The reaction O-H* + MoO2Cl2 → O-MoO2Cl* + HCl at a full inhibitor layer of (dimethylamino)trimethylsilane (bound by SiMe3(NMe2) + H* → SiC3H9* + C2H7N; 3.1 per nm²), less one molecule per cell, on hydroxylated monoclinic HfO2(-111), with 2.3 terminal OH and 2.3 bridging OH per nm² (1.31 nm² cell, gas at 10 Pa) was studied in transition-state theory on ωB97M-V//r2SCAN+rVV10 (remark: not checked against measurements; a lower path may exist; from a constrained structure, not a true saddle; the reference layer relaxed to a lower form; the top may be a constrained point on the way into the layer; with estimated vibrations), where its activation energy for reaction out of the adsorbed state from the Arrhenius equation at 400 °C equals 1.85 eV, its log10[k(400 °C)/s⁻¹] for the adsorbed precursor state reacting equals -1.1, its log10(k_−1/s⁻¹) for the reverse step at 400 °C equals 5.8 and its log10 of the probability of reaction per gas-surface collision at 400 °C equals -3.8.
Within r2SCAN+rVV10, Mo(CO)6 adsorbed on a full inhibitor layer of acetic acid (bound by AcOH → C2H3O2* + ½ H2; 5.6 per nm²) on clean (100) surface of TiN (simulation cell cross-section 1.78 nm²) (remark: not checked against measurements) is found to have a non-dissociative adsorption energy (negative if bound) of -0.50 eV.